First-principles data

orthorhombic Cu2SiSe3 (Imm2, orthorhombic) | DFT-r2SCAN | cell volume per atom 20.7 Å^3/atom
orthorhombic cupric chromate (Cmcm, orthorhombic) | r2SCAN+U | cell volume per atom 11.8 Å^3/atom
rhombohedral BaSn2Bi (R-3m, rhombohedral) | r2SCAN+rVV10 | cell volume per atom 32.5 Å^3/atom
rhombohedral GeSb2Te (R3m, rhombohedral) | r2SCAN+D4 | cell volume per atom 30.2 Å^3/atom